PBE+U gives Pb2CuTeO6 (space group I4/m) (+2% biaxial strain in the (001) plane, other dimensions held) an electron effective mass of 1.69 electron masses. DFT (PBE) predicts that TiSiO4 (space group Pnc2) (-3% biaxial strain in the (001) plane, other dimensions held) has an electron effective mass of 2.23 electron masses. LDA+U gives ordered Ta$_{0.5}$Nb$_{0.5}$VO$_5$ (space group #38) (biaxially strained by +3% in the (001) plane, cell otherwise fixed) an electron effective mass of 1.21 electron masses. DFT (PBEsol) gives ordered Sn$_{0.75}$Si$_{0.25}$O$_2$ (space group #148) an electron effective mass of 0.17 electron masses. DFT (PBE) predicts that ordered Cs$_{0.5}$Rb$_{0.5}$ScSe$_2$ (space group #12) (remark: doubtful) has an electron effective mass of 0.66 electron masses. DFT (PBE) gives ordered ScIn$_{0.5}$Ga$_{0.5}$O$_3$ (space group #164) an electron effective mass of 0.29 electron masses. r2SCAN meta-GGA gives GaAl$_2$Sb$_2$As (space group #156) an electron effective mass of 0.07 electron masses. LDA (VWN) predicts that ordered In$_{0.2}$Al$_{0.8}$N (space group #166) has an electron effective mass of 0.47 electron masses.